Formula; Space group; System; Functional; Remark; Electron affinity [eV]
rhombohedral CuAlF₆; R-3; (11-20)-oriented surface, t_film = 4.8 Å; LDA+U; -; 9.3
triclinic Li₅CuO₄; P-1; (100)-oriented surface, t_film = 13.2 Å; r²SCAN-L; -; 3.2
Ca₂MnI₆; -; neutral manganese antisite on the calcium site (Mn(Ca)) in a sheet, 36-atom supercell; PBEsol; -; 4.1
PdSeO₃; -; hydrogen replacing oxygen (H(O)) (3-fold site) in a sheet, sublattice concentration 1/18; HSE03; doubtful; 4.6
monoclinic Pb₂ZnO₂Cl₂; C2/m; atomically thin sheet, 1L; TASK; -; 1.1
monoclinic Mo₂S₂SeTe; Pm; atomically thin sheet, 2-layer slab; r²SCAN; doubtful; 3.8
PdAs2O6; P-31m; (11-20) surface, 7.3 Å film; PBEsol; -; 6.4
triclinic MnAs₂F₁₂; P-1; atomically thin sheet, 1L; rVV10; -; 6.5